DFT results

When monoclinic Hf$_{2}$IrPdSi$_{2}$ (space group P2$_{1}$/c, monoclinic) is calculated with DFT-r2SCAN, the volume is 16 Å3/atom.